Simulation summary

Formula  Symmetry  Theory  Result
LaLuO3  R-3  r2SCAN  first-neighbor distance r(Lu–O) 2.21 Å; first-neighbor distance r(La–O) 2.36 Å
Tl5AsBr8  F-43m  r²SCAN+rVV10  first-neighbor distance r(As–Br) 2.52 Å; first-neighbor distance r(Tl–Br) 3.11 Å